Simulation summary

[harmonic transition-state theory on r2SCAN+rVV10//rev-vdW-DF2] *CCCH2CH2C(O)O → *CCCH2CHC(O)O + *H over Ir(100) (remark: the same calculation in rev-vdW-DF2 missed its lab check on barriers): log10 of the forward rate constant in s⁻¹ (200 °C) = 4.9, log10 of the forward rate constant in s⁻¹ (300 °C) = 6.2, log10 of the forward rate constant in s⁻¹ (400 °C) = 7.1, log10 of the backward rate constant in s⁻¹ (300 °C, per site at unit coverages) = 4.3
[rev-vdW-DF2] single adsorbed gallium atom on the uncovered (100) facet of c-TaN in its distorted geometry (remark: the same calculation in r2SCAN+rVV10 missed its lab check on barriers; a soft, vacancy-free slab, unlike the real crystal): hopping diffusion barrier in the easiest direction = 0.323 eV, hopping diffusion barrier in the second easiest direction = 0.396 eV
[r2SCAN ΔSCF on r2SCAN+rVV10 geometries] (101) face of alpha-cristobalite SiO2 carrying 4.9 hydroxyls per square nanometre as single silanols, O atom (in C12H29O4Zr; bonded to C and Zr; one of 3 alike) of reacted Zr(OiPr)4 (turned into C12H29O4Zr (with H from the slab, on O)), adsorbate coverage of 0.61 per nm² (remark: its lab check passed, but had no case like this; other products may be lower): core-level O 1s binding energy (from the vacuum level of the adsorbate-free surface, calibrated to one measured line) = 535.81 eV, core-level O 1s binding-energy shift (relative to the substrate's own line) = -2.16 eV, initial-state part of the O 1s shift (relative to the substrate's own line) = -1.34 eV, final-state (screening) part of the O 1s shift (relative to the substrate's own line) = -0.82 eV
[DD-r2SCAN] wurtzite AlN (space group No. 186), B at the Al position complexed with a vacant N site, total spin moment of 1 μB in the 0 charge state and 0 μB in the -1 charge state: mass-weighted displacement ΔQ between the charge states (0/-1) = 4.63 amu^½ Å, largest displacement of an atom between the charge states (0/-1) = 0.97 Å
[hybrid DFT (HSE06)] wurtzite GaN (space group No. 186), Hg at the Ga position, charge +1, spin 1, about Cs symmetry, nucleus: Ga with 4 N at 1.93 to 1.97 Å, 1.97 Å from the atom with the most spin (remark: the isotropic part lacks core polarization): isotropic ⁶⁹Ga hyperfine coupling a = -39.5 MHz, axial ⁶⁹Ga hyperfine coupling b (A∥ = a + 2b) = 1.00 MHz
[hybrid DFT (HSE06)] V_As near the HfO2/GaAs(110) interface, 3.1 Å into the GaAs from interface 1, the upper (110) face of GaAs against HfO2, site bonded to 4 Ga (remark: one site in one model; a metastable level; the defect moves or rebonds away from this site; this method missed its lab check; includes rebonding): vertical level above valence band of GaAs (charge 0 to -1) = 1.24 eV, relaxation energy after the vertical transition (charge 0 to -1) = 0.86 eV, mass-weighted displacement ΔQ between the charge states (0/-1) = 9.2 amu^½ Å
[RPBE] volume diffusion of Zr in fcc Cu (remark: the same calculation in r2SCAN missed its lab check): migration barrier of the pair of substitutional Zr and a vacancy on Cu sites = 0.58 eV
[r2SCAN+rVV10] free-standing (111) slab of polar orthorhombic (Pca21) ZrO2 with 6 cation layers, polar axis c, with 1 × (OH⁻ added on the positive face and H⁺ added on the negative face), doped with 1 Ti for Zr per 46 Å² cell, dopants in the outermost cation layer at the polarization's negative face (remark: not checked against measurements; sensitive to the arrangement of H): change on doping in the vacuum-level step (polarization's positive face minus polarization's negative face) = -0.12 eV
[DFT (r2SCAN)] ScAl7N8 (space group Cm), Pb on Al's site, an ordered alloy, on the 2a site with 4 N neighbours at a mean 1.91 Å: Bader charge of the Pb atom (defect charge +1) = 1.57 e, Bader charge of the Pb atom (defect charge 0) = 1.17 e, Bader charge of the Pb atom (defect charge -1) = 0.93 e, Bader charge of the Pb atom (defect charge -2) = 0.48 e
[DD-PBE0 on r2SCAN geometries] extra Ir atom in OSG (SiCOH) with a CH3:Si ratio of 1:3, -1 charge state, Fermi level at the middle of the gap, averaged over supercells using the most stable site in each (remark: not checked against measurements; the glass is a bond-switching model): solution energy (against a free Ir atom) = -0.53 eV
[LC-ωPBE-D3(BJ)/SMD//B3LYP-D4] Ge(SiH3)2(OH)-SiH3 Ge-Si bond oxidation by peracetic acid (PAA) with HF in water, cluster model of SiGe, 3 extra explicit H2O, preassociated etchant at 1 mol/L, concerted oxidation (remark: this method missed its lab check; ωB97M-V's barriers for Ge and SiGe are far above those from measured etch rates): Gibbs energy barrier at 25 °C (largest rise from the reactants or any minimum reached first, even off the path) = 88.0 kJ/mol, log10 of the Eyring rate per bond in s⁻¹ (25 °C, 1 mol/L of preassociated etchant) = -2.6
[ωB97M-V without VV10//ωB97X-D3(BJ)] gaseous ScCl3(thf), name: trichloro(tetrahydrofuran)scandium (remark: not checked against measurements): mean static electronic polarizability = 18.5 Å³
[hybrid DFT (HSE06)] a Si vacancy near the interface of SiO2 on Si0.75Ge0.25(001) strained to Si, 3.5 Å into the Si0.75Ge0.25 from interface 1, at a site bonded to 1 Ge + 3 Si (remark: one site in one model; one charge is only metastable; a nearby site is lower; a lower state of another sort isn't counted; includes a wider rearrangement of the stack; this method missed its lab check; includes rebonding): vertical level above valence band of Si0.75Ge0.25 (charge +1 to 0) = 0.03 eV, relaxation energy after the vertical transition (charge +1 to 0) = 0.41 eV, mass-weighted displacement ΔQ between the charge states (+1/0) = 19.6 amu^½ Å
[DFT (r2SCAN)] W substituting for Ga, with H added, near the a-HfO2/a-InGaZnO4 interface, 6.1 Å from interface 1 on the amorphous InGaZnO4 side (remark: one site in one model; one charge is only metastable; includes a wider rearrangement of the stack; an unsure charge correction; not checked against measurements): transition level above valence band of amorphous InGaZnO4 (+4/+3) = 2.75 eV
[HSE06 ΔSCF] a-Al2O3/a-SiO2 stack, O atom (bonded to 3 Al at 1.77 to 1.86 Å; 2.4 Å from the defect's centre; 2.9 Å into the amorphous Al2O3 from the interface) at an O vacancy (charge -2; 5.2 Å into the amorphous Al2O3 from the interface) in a stack (remark: atoms' shifts narrowly missed their lab check; one small model of the interface): core-level O 1s binding-energy shift (relative to the mean line inside the amorphous Al2O3 without the defect) = -0.26 eV
[hybrid DFT (HSE06)] alpha-MoO3 (space group Pnma), Al on Mo's site (remark: this charge state isn't settled): distance from the Al atom to its nearest neighbour, O (charge -2) = 1.77 Å, displacement of the Al atom from the lattice site (charge -2) = 0.17 Å